AgLaPtAu in R3m / PBEsol / resistivity at 300 K 22.3 μΩ cm
RhCu2Al in P4mm / r2SCAN / resistivity at 300 K 9.7 μΩ cm